{"formula": "HfSi5N8", "sg": "I-4", "xc": "PBE+rVV10L", "volume [Å³ per atom]": 11}
{"formula": "ordered Si0.5Ge0.25Sn0.25", "sg": "P-4m2", "case": "under biaxial strain of +2% in the (001) plane, other dimensions fixed", "xc": "PET-MAD-S 1.6 (machine-learned potential)", "energy relative to the unstrained cell [meV/atom]": 8.857, "mean in-plane stress, positive in tension [GPa]": 2.795}